Compound, Symmetry, Case, Method, Remark, Result
trigonal Sn3GeS4Se4, P-3m1, "neutral interstitial Ge, relative to the pure elements, supercell of 36 atoms", rev-vdW-DF2, -, formation enthalpy 0.37 eV
orthorhombic tungsten diphosphide, -, "(100)-oriented surface, film thickness 9.5 Å", PBEsol, -, DOS near E_F (about ±0.2 eV) 0.596 states/eV per atom
WZ aluminum arsenide, -, "neutral As vacancy, 36-atom supercell", PBE, doubtful, M_tot per cell 0.248 μ_B; maximum spin magnetic moment on a single atom 0.014 μ_B
Sn3SSe3Te2, -, "As incorporated on the Se sublattice (site 3 of 3) in a sheet, doped with 11.1% arsenic", LDA, "doubtful: the k-mesh, or the interpolation on it, may be too coarse", work function φ 5.54 eV